With PET-OMAD-S+D3(BJ) (machine-learned potential), we obtain for wittichenite (Cu3BiS3) (-2.4% biaxial strain in the (100) plane) an energy relative to the unstrained cell of 5.965 meV/atom and a mean in-plane stress, positive in tension of -2.471 GPa.
Calculations on Ba2RuTaO6 (space group P4/mmm) (+3% biaxial strain in the (001) plane) with PET-OMat-S (machine-learned potential) yield an energy relative to the unstrained cell of 25.41 meV/atom and a mean in-plane stress, positive in tension of 9.307 GPa.
Calculations on Li2CuN (space group P3m1) (+4.5% uniaxial strain along [11-20]) with PET-MAD-S 1.6 (machine-learned potential) yield an energy relative to the unstrained cell of 6.149 meV/atom and a uniaxial stress, positive in tension of 3.993 GPa.
With LDA, we obtain for BaPbHf2O6 (space group P4/mmm) (-1% biaxial strain in the (001) plane) an energy relative to the unstrained cell of 3.979 meV/atom and a mean in-plane stress, positive in tension of -4.585 GPa.
Calculations on MoCrO6 (space group Amm2) (-0.75% biaxial strain in the (001) plane) with MACE-MPA-0 (machine-learned potential) (remark: doubtful: it relaxed to a cell whose proportions differ from the given one's by over 8%) yield an energy relative to the unstrained cell of 0.537 meV/atom and a mean in-plane stress, positive in tension of -0.706 GPa.
With PET-OMAD-S (machine-learned potential), we obtain for ZrMoN2 (space group P-6m2) (+1% biaxial strain in the (0001) plane) an energy relative to the unstrained cell of 2.659 meV/atom and a mean in-plane stress, positive in tension of 3.950 GPa.
Calculations on lanthanum aluminum oxide (space group Imma) (-3% biaxial strain in the (001) plane) with PET-OMat-S (machine-learned potential) yield an energy relative to the unstrained cell of 26.55 meV/atom and a mean in-plane stress, positive in tension of -13.48 GPa.
Calculations on ordered W0.5Mo0.5Se2 (space group P-6m2) (-1.5% biaxial strain in the (0001) plane) with PBE+D3(BJ) yield an energy relative to the unstrained cell of 6.854 meV/atom and a mean in-plane stress, positive in tension of -3.624 GPa.
With PET-OMat-S (machine-learned potential), we obtain for GeSiO4 (space group P321) (-1% biaxial strain in the (0001) plane) an energy relative to the unstrained cell of 0.714 meV/atom and a mean in-plane stress, positive in tension of -0.687 GPa.
With CHGNet 0.3.0 (machine-learned potential), we obtain for TiNbO4 (space group I-4m2) (+1.2% biaxial strain in the (001) plane) an energy relative to the unstrained cell of 2.077 meV/atom and a mean in-plane stress, positive in tension of 2.246 GPa.
With PBEsol, we obtain for Bi2FeAlO6 (space group R3) (+2% biaxial strain in the (0001) plane, other dimensions held) (remark: not the ground state; doubtful) an energy relative to the unstrained cell of 10.36 meV/atom.
With CHGNet 0.3.0 (machine-learned potential), we obtain for ordered CoGe0.5Si0.5 (space group P2_1) (+1.5% uniaxial strain along [100]) an energy relative to the unstrained cell of 0.549 meV/atom and a uniaxial stress, positive in tension of 0.897 GPa.
Calculations on In3AsSb2 (space group Imm2) (+1.5% uniaxial strain along [100]) with PBE yield an energy relative to the unstrained cell of 1.178 meV/atom and a uniaxial stress, positive in tension of 0.728 GPa.
With PBE+D3(BJ), we obtain for InGa3Se4 (space group P3m1) (+1.2% uniaxial strain along [11-20]) an energy relative to the unstrained cell of 0.835 meV/atom and a uniaxial stress, positive in tension of 0.867 GPa.
With PBEsol, we obtain for LiBaAs (space group P-6m2) (+2.4% biaxial strain in the (0001) plane) an energy relative to the unstrained cell of 8.537 meV/atom and a mean in-plane stress, positive in tension of 2.106 GPa.
With LDA, we obtain for Zr2GeSiO8 (space group I-4) (-1% uniaxial strain along [100]) an energy relative to the unstrained cell of 1.036 meV/atom and a uniaxial stress, positive in tension of -3.054 GPa.
Calculations on La3Tl (space group Pm-3m) (+1% biaxial strain in the (001) plane) with PET-MAD-S 1.6 (machine-learned potential) yield an energy relative to the unstrained cell of 0.156 meV/atom and a mean in-plane stress, positive in tension of 0.166 GPa.
With PBE, we obtain for niobia (space group Cmmm) (+2.4% uniaxial strain along [100]) an energy relative to the unstrained cell of 5.385 meV/atom and a uniaxial stress, positive in tension of 5.120 GPa.
Calculations on ordered Si0.5Ge0.5 (space group I-4m2) (+1% uniaxial strain along [110]) with PBEsol yield an energy relative to the unstrained cell of 0.634 meV/atom and a uniaxial stress, positive in tension of 1.048 GPa.
With PET-MAD-S 1.6 (machine-learned potential), we obtain for NbVN2 (space group P3m1) (+2% uniaxial strain along [1-100]) an energy relative to the unstrained cell of 1.644 meV/atom and a uniaxial stress, positive in tension of 2.343 GPa.
Calculations on Ba4MgZnAs4 (space group I222) (-2.25% biaxial strain in the (001) plane, other dimensions held) with PET-OMat-S (machine-learned potential) yield an energy relative to the unstrained cell of 9.194 meV/atom and a mean in-plane stress, positive in tension of -2.172 GPa.
Calculations on a sheet of HfSSe (-1% biaxial strain in its plane) with LDA yield an energy relative to the unstrained cell of 2.938 meV/atom and a mean in-plane stress, positive in tension of -1.017 N/m.
With PBEsol, we obtain for Ge2SiN4 (space group Cc) (-1% uniaxial strain along [010]) an energy relative to the unstrained cell of 0.988 meV/atom and a uniaxial stress, positive in tension of -2.965 GPa.
With MACE-MPA-0 (machine-learned potential), we obtain for VFe2Co (space group P4/mmm) (+1.5% uniaxial strain along [100]) an energy relative to the unstrained cell of 0.934 meV/atom and a uniaxial stress, positive in tension of 1.665 GPa.
With r2SCAN, we obtain for Li2PdH4 (space group I4/mmm) (-1.5% biaxial strain in the (001) plane) an energy relative to the unstrained cell of 1.869 meV/atom and a mean in-plane stress, positive in tension of -1.518 GPa.
With rigid-ion Morse (force field), we obtain for ZrO2 (space group P42/nmc) (+0.5% uniaxial strain along [110]) (remark: doubtful) an energy relative to the unstrained cell of 0.543 meV/atom and a uniaxial stress, positive in tension of 3.140 GPa.
With PBEsol, we obtain for TiGe2O6 (space group C2) (+2.25% biaxial strain in the (001) plane, other dimensions held) an energy relative to the unstrained cell of 1.898 meV/atom and a mean in-plane stress, positive in tension of 1.124 GPa.
With revPBE, we obtain for 4H-SiC (space group P63mc) (+3% biaxial strain in the (0001) plane) an energy relative to the unstrained cell of 30.36 meV/atom and a mean in-plane stress, positive in tension of 14.92 GPa.
With MACE-MPA-0+D3(BJ) (machine-learned potential), we obtain for Ba2ZrTiO6 (space group P4/mmm) (+2% biaxial strain in the (001) plane, other dimensions held) an energy relative to the unstrained cell of 12.82 meV/atom and a mean in-plane stress, positive in tension of 6.954 GPa.
With MACE-MPA-0+D3(BJ) (machine-learned potential), we obtain for ordered GaP0.5As0.5 (space group P3m1) (+2.4% biaxial strain in the (0001) plane) an energy relative to the unstrained cell of 12.84 meV/atom and a mean in-plane stress, positive in tension of 3.824 GPa.
With PBEsol, we obtain for HgTe (space group P3221) (+0.75% biaxial strain in the (0001) plane) an energy relative to the unstrained cell of 0.417 meV/atom and a mean in-plane stress, positive in tension of 0.294 GPa.
With PBEsol, we obtain for LiMg2 (space group P6_3/mmc) (+2% uniaxial strain along [0001], other dimensions held) an energy relative to the unstrained cell of 1.884 meV/atom and a uniaxial stress, positive in tension of 1.447 GPa.